Computed values

Formula	Symmetry	Theory	Remark	Energy relative to the Pmc21 phase [meV atom⁻¹]
monoclinic BaRuN3	C2/m, no. 12	AM05	doubtful: it includes the strain energy of another functional's geometry	11.76